## alpha-Al2O3, Ca-on-Al substitution, charge 0, spin 1/2, about C1 symmetry, nucleus: Al with 6 O at 1.84 to 2.00 Å, 1.87 Å from the atom with the most spin
PBEsol on HSE06 geometries results
remark: the sign means little, as η is near 1
quadrupole coupling constant C_Q(²⁷Al): -2.20 MHz

## wurtzite AlN (space group No. 186), defect pair of a Hf-on-Al substitution and a N self-interstitial, charge +1, spin 1/2, about C1 symmetry, nucleus: Al with 4 N at 1.86 to 1.89 Å, 5.21 Å from the atom with the most spin
DD-PBE0 on HSE06 geometries results
quadrupole coupling constant C_Q(²⁷Al): 2.37 MHz
N↑ − N↓ in the atom's Voronoi cell: 0.003 electrons